Calculated properties

## orthorhombic SbF3 in #19
r2SCAN meta-GGA results
mean Sb Bader volume: 18.7 Å³
mean F Bader volume: 15.3 Å³

## monoclinic Ni2Pt3Zn4 in #12
r2SCAN meta-GGA results
mean Ni Bader volume: 11.4 Å³
mean Pt Bader volume: 18.2 Å³
mean Zn Bader volume: 10.6 Å³

## Pd4SbAs in Cmc21
r2SCAN meta-GGA results
mean Pd Bader volume: 16.5 Å³
mean Sb Bader volume: 17.0 Å³
mean As Bader volume: 16.4 Å³

## cubic TmCu4Ag in #216
r2SCAN meta-GGA results
mean Tm Bader volume: 14.2 Å³
mean Cu Bader volume: 13.5 Å³
mean Ag Bader volume: 18.6 Å³

## monoclinic BaFeF5 in #14
r2SCAN+U results
mean Ba Bader volume: 23.6 Å³
mean Fe Bader volume: 7.3 Å³
mean F Bader volume: 14.9 Å³

## orthorhombic ZrSnSe3S in #31
r2SCAN+rVV10 results
mean Zr Bader volume: 13.2 Å³
mean Sn Bader volume: 16.5 Å³
mean Se Bader volume: 31.7 Å³
mean S Bader volume: 29.6 Å³

## orthorhombic Pt2B in #70
r2SCAN meta-GGA results
mean Pt Bader volume: 16.7 Å³
mean B Bader volume: 6.0 Å³

## orthorhombic Ba2Al2O5 in #74
r2SCAN meta-GGA results
mean Ba Bader volume: 21.4 Å³
mean Al Bader volume: 3.7 Å³
mean O Bader volume: 14.4 Å³

## hexagonal MgIrZnSi in #187
r2SCAN meta-GGA results
mean Mg Bader volume: 5.5 Å³
mean Ir Bader volume: 27.8 Å³
mean Zn Bader volume: 15.1 Å³
mean Si Bader volume: 13.7 Å³

## tetragonal Zr2TaIn in #123
r2SCAN meta-GGA results
mean Zr Bader volume: 17.2 Å³
mean Ta Bader volume: 24.7 Å³
mean In Bader volume: 26.2 Å³

## orthorhombic CsRhUSe3 in #63
r2SCAN+rVV10 results
mean Cs Bader volume: 35.0 Å³
mean Rh Bader volume: 19.7 Å³
mean U Bader volume: 19.3 Å³
mean Se Bader volume: 30.2 Å³

## orthorhombic WRh3 in #59
r2SCAN meta-GGA results
mean W Bader volume: 13.1 Å³
mean Rh Bader volume: 14.4 Å³